Calculated properties

methylated a-SiO$_2$ slab modeling SiOCH, bearing 2.8 Si-CH$_3$ groups and 1.4 OH groups per nm², reaction O-H* + PH3 → O-PH2* + H2, cell footprint 1.45 nm², gas pressure set to 10 Pa
functional: transition-state theory on HSE06-D3(BJ)//r²SCAN+rVV10
remark: r2SCAN+rVV10 missed its lab check on sticking probabilities; one patch of a glass that a learned potential made; the slab may have a lower form
activation energy of the reaction from the adsorbed state, from the local Arrhenius slope at 250 °C: 3.00 eV
log k (base 10, k in s⁻¹) for the surface reaction from the adsorbed state at 250 °C: -17.7
base-10 logarithm of the reverse rate coefficient in s⁻¹ at 250 °C: -13.9
log10 of the reactive sticking coefficient at 250 °C: -28.4

amorphous In-Ga-Zn oxide (In:Ga:Zn = 3:1:2), O atom (bonded to 3 In and 1 Ga at 1.88 to 2.28 Å), defect-free, quenched sample 4
functional: HSE06 on r²SCAN geometries
remark: such values missed their lab check; a learned potential made the glass
C_Q(¹⁷O): 3.68 MHz

reaction MoO$_2$Br$_2$* + Si* → MoO$_2$Br* + SiBr* on Si-terminated Mo$_3$Si(110)
functional: harmonic transition-state theory on rev-vdW-DF2
remark: this method missed its lab check on barriers; the saddle has no imaginary mode on a rigid slab; the barrier may be too low, as DFT didn't follow the whole path
log10 k$_{fwd}$ (s⁻¹ per site, unit coverages) at 200 °C: 1.9
log10 k$_{fwd}$ (s⁻¹ per site, unit coverages) at 300 °C: 3.8
log10 k$_{fwd}$ (s⁻¹ per site, unit coverages) at 400 °C: 5.1
common logarithm of the rate constant of the back reaction in s⁻¹ per site, at 300 °C and unit coverages: 6.1

single Au adatom on a freestanding 1T-HfS$_2$ monolayer
functional: r²SCAN+rVV10 + SOC
remark: a shallow level, mostly set by the cell's size; depends on the cell's size; such values missed their lab check
transition level ε(+1/0) measured from the VBM: 1.31 eV
transition level ε(+1/0) measured down from the CBM: 0.25 eV
(+1/0) charge transition level relative to the vacuum level: -5.33 eV

silicon-rich hydrogenated amorphous silicon nitride (SiN:H) with 13% H (modelled as Si52N56H16), reaction Si-N + H2O → Si-OH + H-N of one molecule with one Si-N bond, at one 1.73 Å bond picked as typical, with the attacked Si bonded to 1 H, 2 N and 1 Si, and the leaving N to 3 Si at angles of 108° and 127° to the bond
functional: PBE0-D3(BJ) on r²SCAN+rVV10 geometries
remark: the glass is a bond-switching model; the attacked bond doesn't fully break
computed Γ-point band gap of the cell at the transition state: 3.88 eV
computed Γ-point band gap of the product supercell: 3.84 eV

zinc blende BAs, Mg-for-B substitution, charge state -1
functional: PBEsol (partly with r²SCAN force constants) + T-matrix
remark: not checked against measurements
ν$_{res}$ for phonon scattering: 2.9 THz

HCl on the OH/H-terminated Si$_{0.5}$Ge$_{0.5}$(100) surface (OH on each dimer's Si, H on its Ge, on alternate sides of the row), not dissociated, surface concentration 0.82E14 cm-2
functional: r²SCAN+rVV10
remark: one random arrangement of the alloy
q$_{ads}$ (Bader, net): -0.03 e
ΔE$_{vac}$ on adsorption: 0.32 eV

gaseous GaCl(NH3), name: amminechlorogallium
functional: ωB97M-V//ωB97X-D3(BJ)
remark: not checked against measurements; the ion is at best metastable
VDE of the anion (dissociated into weakly bound fragments): 0.45 eV

AlN(10-10), with one NH2 on each top Al and one H on each top N, band of the rock of CH3 bonded to N (mixed with the antisymmetric N-C stretch of CH3 bonded to N; the 2nd highest in wavenumber of 3 such; 10 modes per cell) at the reacting site after the step N-H* + Hf(NMe2)4 → N-Hf(NMe2)3* + HNMe2, 0.9 nm² cell
functional: r²SCAN+rVV10
remark: noisy force constants; the product may have lower forms
lowest harmonic frequency in the band: 1070 cm^-1
harmonic frequency ω of the band's highest-frequency mode: 1159 cm^-1
harmonic wavenumber for polarization perpendicular to the surface: 1121 cm^-1
IR frequency in the harmonic approximation, with the E-field along the surface: 1127 cm^-1

a free-standing (201) film of 5 cation layers cut from antipolar orthorhombic (Pbca) Hf0.5Zr0.5O2, indexed on a 10.0 × 5.2 × 5.1 Å cell, Hf and Zr in alternate planes, bare
functional: r²SCAN+rVV10
remark: not checked against measurements; it may have no barrier to the lower form; only metastable; the k-mesh can miss a band edge
electron affinity (E$_{vac}$ − bulk E$_C$), higher-E$_{vac}$ face: 2.59 eV
electron affinity (EA) based on the bulk conduction band edge, on the side where the vacuum level is lower: 2.26 eV

bare (110) face of tungsten, reaction Si2Cl6 → Si(SiCl3)Cl2* + Cl* at a full inhibitor layer of butanethiol (bound by BuSH → C4H9* + S* + ½ H2; 2.7 per nm²), cell footprint 1.48 nm², gas pressure set to 10 Pa
functional: transition-state theory on r²SCAN+rVV10
remark: not checked against measurements; from a constrained structure, not a true saddle; the product can fall back, so it assumes a further step that takes 1 s; the true top may be higher; with estimated vibrations
log10 of the site-normalised net rate (s⁻¹) at 250 °C, parallel reactions not considered: -14.4
log10 of the site-normalised net rate (s⁻¹) at 400 °C, parallel reactions not considered: -14.4
log10 of the site-normalised net rate (s⁻¹) at 550 °C, parallel reactions not considered: -14.4

AgSbTe2 (R-3m), r2SCAN structure
functional: LAK + Boltzmann transport with a constant mean free path
remark: the same calculation in r2SCAN missed its lab check; without dispersion, so weakly bound layers or chains may lie too far apart; the lattice has imaginary phonons at 295 K in one or more functionals; the mean Hall coefficient's sign depends on the scattering that is assumed
ordinary low-field Hall coefficient R$_H$ for B ∥ a at 295 K (negative for electrons): 13.3 ×10⁻¹⁰ m³/C
ordinary weak-field Hall coefficient at 295 K with the field along the c axis (negative for electron-like carriers): 17.3 ×10⁻¹⁰ m³/C
orientation-averaged normal Hall coefficient at 295 K (low field, negative for n-type conduction): 14.6 ×10⁻¹⁰ m³/C

gaseous WClBr3⁻, quartet, anion of: tribromochlorotungsten
functional: r²SCAN-D4//ωB97X-D3(BJ)
remark: the doublet is spin-contaminated, so the true gap may differ much
electronic spin-state splitting E$_{doublet}$ − E$_{quartet}$: 0.31 eV

NiSi2 (Fm-3m), antisite disorder, long-range order parameter 0.50, where 1 is ordered and 0 random
functional: PBEsol
remark: a cell changed shape, which a film might not allow; not fully relaxed
root mean square deviation (RMSD) of atomic positions from the lattice sites: 0.39 Å
largest principal strain against the perfect crystal at equal volume (in any cell, uncertain by up to 2 points): 4.8 %

polar orthorhombic (Pca21) HfO2 with Cd on 9.38% of the cation sites and compensating vacancies on 4.69% of the O sites, stress-free, one quasi-random Hf29Cd3O61 cell, uniform polarization reversal with oxygen crossing the cation planes, through Pbcm
functional: LDA
remark: not checked against measurements; includes an atom's hop to another site
polarisation switching barrier: 166.2 meV per formula unit
relative energy of the reversed state (initial state = 0, dopants not redistributed): 24.8 meV per formula unit
spontaneous polarization P$_s$ (half the switched charge along c): 69.6 μC cm⁻²

the aqueous oxidation of the Si-H bond of SiHF2-H by HO2⁻, 3 further explicit waters, etchant at 1 mol/L, an alternative to the lowest path found, multistep oxidation
functional: PBE0-D3(BJ)/SMD//B3LYP-D4
remark: this method missed its lab check; rough, as a constrained structure stands in for a saddle
free energy of activation ΔG$_{act}$ (25 °C, max. rise from reactants or any prior minimum): 76.9 kJ mol⁻¹

gas-phase ion-pair formation e⁻ + SnCl3(acac) → SnCl2(acac)⁺ + Cl⁻ + e⁻, acac: acetylacetonato
functional: ωB97M-V//ωB97X-D3(BJ)
remark: not checked against measurements
thermochemical threshold at 0 K: 6.53 eV

wurtzite ZnO, La-for-Zn substitution, q = +1, defect density 1×10²⁰ cm⁻³, without phonon-carrier scattering, orientational average
functional: PBEsol (partly with r²SCAN force constants) + T-matrix and Boltzmann transport
remark: the same calculation in r2SCAN missed its lab check on dopants that give free carriers; the defect's scattering is probably a little low
κ$_L$ (300 K, defect IFC perturbation only): 28.9 W/(m·K)

neutral Ta atom interacting with a neutral Pt atom in vacuum, spin treatment: unrestricted, state: lowest found
functional: scalar-relativistic r²SCAN
expectation value of S² at a separation of 1.6 Å: 1.39
expectation value of S² at a separation of 1.8 Å: 1.39
expectation value of S² at a separation of 2 Å: 1.42

Al-doped m-HfO$_2$ (P21/c), 6.25 cat% Al, with 1.56% compensating O vacancies, -2% biaxial strain relative to the polar phase's (001) plane, lowest-energy orientation for this phase, one Hf$_{30}$Al$_2$O$_{63}$ SQS cell
functional: PBEsol
remark: not checked against measurements
energy above the polar Pca2_1 film: -46.2 meV per formula unit

amorphous Si$_3$N$_4$ with 4.3 NH$_2$ and 4.3 NH per 100 Å² of surface, reaction [C4H10N]H* + HfCp(NMe2)3 → [C4H10N]Hf(C5H5)(NMe2)2* + HNMe2 (HfCp(NMe2)3 = (cyclopentadienyl)tris(dimethylamido)hafnium) at a full inhibitor layer of butylamine (bound by BuNH2 → C4H11N*; 1.7 per nm²), supercell area of 1.16 nm²
functional: HSE06-D3(BJ)//r²SCAN+rVV10
remark: not checked against measurements; an unconfirmed saddle; its edge-sharing tetrahedra may be unusually reactive; one patch of a glass that a learned potential made; other bonds change too; the slab has a lower form
ΔE‡ relative to the separated reactants: -0.01 eV
E$_{TS}$ − E$_{IS}$, with the adsorbed state as initial state (IS): 1.08 eV

the aqueous cleavage of the Si-Si bond of Si(SiH3)F2-SiH3 (a cluster model of silicon) by H3PO4, 3 further explicit waters, etchant at 1 mol/L, associative path
functional: PBE0-D3(BJ)/SMD//B3LYP-D4
remark: this method missed its lab check
relative Gibbs energy of the pre-reactive complex (25 °C, separated reactants as zero): 22.5 kJ mol⁻¹
Gibbs free energy of the intermediate (adduct) relative to the separated reactants at 25 °C: 31.3 kJ mol⁻¹
ΔG‡ of TS2 for Si–Si scission with 2 H transfers at 25 °C, measured from the separated reactants: 87.8 kJ mol⁻¹
Gibbs free energy change from the separated reactants to the product complex at 25 °C: -74.3 kJ mol⁻¹

polar orthorhombic (Pca21) HfO2 with Gd on 3.12% of the cation sites, Sc on 3.12% of the cation sites and compensating vacancies on 1.56% of the O sites, stress-free, one quasi-random Hf30GdScO63 cell, uniform polarization reversal with oxygen crossing the cation planes, through Pbcm
functional: LDA
remark: not checked against measurements
polarisation switching barrier: 161.9 meV per formula unit
relative energy of the reversed state (initial state = 0, dopants not redistributed): 3.3 meV per formula unit
spontaneous polarization P$_s$ (half the switched charge along c): 66.8 μC cm⁻²

RuSi (#221), (110)-oriented surface
functional: optB88-vdW//rev-vdW-DF2
remark: not checked against measurements
vacuum work function: 5.2 eV